{"compound": "GaN(0001) with 0.75 ML OH and 0.25 ML H2O on the top-layer Ga atoms", "system": "band of the bend of OH bonded to Ga (the lower in wavenumber of 2 such; 2 modes per cell), cell area 1.0 nm²", "method": "PBEsol", "remark": "not checked against measurements; the slab has an unscreened polarization field; rough, from few k-points", "in-plane IR intensity per cell (x + y) [km/mol]": 320}
{"compound": "amorphous indium zinc oxide with an atomic In:Zn ratio of 2:1", "system": "In atom (bonded to 6 O; 3.70 Å from the defect) at an O vacancy (charge 0; the missing O was bonded to 2 In and 2 Zn; nearest metals In at 1.7 Å, Zn at 2.2 Å, In at 2.4 Å, Zn at 2.6 Å and Zn at 3.3 Å)", "method": "r2SCAN", "remark": "such values missed their lab check, which had only other elements; a learned potential made the glass", "¹¹⁵In quadrupolar coupling constant C_Q [MHz]": -201, "asymmetry η_Q of the quadrupole coupling tensor": 0.41}